{"compound": "Ta2Ru5GaB2", "space_group": "P4/mbm", "method": "r²SCAN", "optical absorption per unit volume of a small spherical particle in water between 400 and 700 nm [μm²/μm³]": 7.6, "optical absorption per unit volume of a small spherical particle in water between 700 and 1350 nm [μm²/μm³]": 3.8}
{"compound": "InMoS2", "space_group": "P63/mmc", "method": "r²SCAN+rVV10", "optical absorption per unit volume of a small spherical particle in water between 400 and 700 nm [μm²/μm³]": 13, "optical absorption per unit volume of a small spherical particle in water between 700 and 1350 nm [μm²/μm³]": 11}